First-principles data

zirconium disilicide (ZrSi2) (space group Cmcm), vacancy-assisted iron migration, on Zr's site, paired with a vacancy of Zr, axes c < a < b by r²SCAN => Bader atomic charge of iron in the transition-state configuration -1.01 e, m_Fe at the TS 0 μ_B, relaxation volume at the saddle point 1.9 Å^3, nearest iron-silicon distance at the transition state 2.19 Å, nearest iron-zirconium distance at the transition state 2.53 Å